DFT results

With PET-MAD, by classical dynamics, we obtain for MnP-type nickel germanide (temperature: 1100) a mean linear thermal expansion coefficient from 300 to 1100 K by molecular dynamics with a universal interatomic potential of 16.2 ×10⁻⁶ K⁻¹.